crystal	space group	method	valence-band spin splitting [meV]	linear-in-k valence-band spin-splitting parameter [eV Å]	conduction-electron spin splitting [meV]	conduction-band spin-splitting coefficient α [eV Å]
GaBa₂Se₄	#14	r²SCAN + SOC	0.00	0.00	0.00	0.00